Computed values

Crystal, Case, Method, Remark, Result
a-In-Zn-O (cation ratio In:Zn = 1:3), "O atom (bonded to 4 Zn; 3.89 Å from the defect) at interstitial H (charge +1; as a hydroxyl; nearest metals Zn at 2.4 Å, Zn at 2.4 Å, Zn at 2.5 Å, Zn at 2.9 Å and Zn at 2.9 Å)", LAK on r2SCAN geometries, "such values missed their lab check; a learned potential made the glass; the sign means little, as η is near 1", quadrupole coupling C_Q of ¹⁷O -1.78 MHz
B4 ZnO, "N_i, net spin 0 μB at charge +3 and 1 μB at charge +2", DD-r2SCAN, the same atoms are lower as another defect; one charge is never the lowest (negative U); such values missed their lab check, "relaxation energy (charge +3, from the geometry of charge +2) 1.51 eV; Huang Rhys factor (charge +3, from the geometry of charge +2) 57; effective phonon energy (charge +3, along the +3/+2 configuration coordinate) 24 meV; relaxation energy (charge +2, from the geometry of charge +3) 1.62 eV; Huang Rhys factor (charge +2, from the geometry of charge +3) 62; effective phonon energy (charge +2, along the +3/+2 configuration coordinate) 24 meV"
S in place of Mo at the MoSi2(110) (tetragonal) / TiN(111) (N-terminated) coincidence interface, "substituting for Mo 0.5 Å from the interface plane, one solute atom per 0.71 nm², matched at 4:9 surface cells, rotated by 0.1°, TiN strained by 0.9% and 0.6%", r2SCAN meta-GGA, "not checked against measurements; an idealized interface, with no sites tried inside the TiN; the solute relaxes over 1 Å off that site", segregation energy from a substitutional site in bulk MoSi2 (negative if bound) -5.22 eV
bare Ru(0001), "O atom (in O3Ru; bonded to Ru) of the adsorbed product of the step RuO4 → RuO3* + O*, coverage 0.99 per nm²", RPBE ΔSCF on r2SCAN+rVV10 geometries, not checked against measurements; the product may have lower forms, "core-level O 1s binding-energy shift (relative to O bonded to Ru in gaseous RuO4, after adding the adsorbate-free surface's work function) -4.76 eV"
"TiN(111), with a full layer of O in the places of the next N, and H on one O in three", "Al atom (bonded to 3 C, and to O of the surface) of intact adsorbed AlMe3, coverage 1.08 per nm²", PBEsol ΔSCF on r2SCAN+rVV10 geometries, not checked against measurements; an idealized termination, "core-level Al 2p3/2 binding-energy shift (relative to Al bonded to 3 C in gaseous AlMe3, after adding the adsorbate-free surface's work function) -3.18 eV"
the reaction AlH(CH3)Cl* → AlHCl* + CH3* on Al-terminated Al3Ti(110), -, optB88-vdW//rev-vdW-DF2, this method puts whole depositions too far uphill, reaction energy (each species adsorbed separately) 0.45 eV
"dissociative attachment of a free electron to SbO2Cl (gas phase, products SbOCl⁻ and O)", -, r2SCAN-D4//ωB97X-D3(BJ), not checked against measurements, thermochemical threshold energy at 0 K 0.35 eV
a 5-atom Fe cluster on bare monoclinic HfO2(-111), unreacted with the surface, rev-vdW-DF2, the same calculation in r2SCAN+rVV10 missed its lab check; the flat form isn't level, energy of the heaped or upright form less the flat-lying form -0.60 eV